Formula  Symmetry  Method  Lattice parameter along the a axis [Å]  c-axis lattice parameter [Å]
Dy9Nb4Ni  P63/mmc  DFT (PBE)  9.511  9.196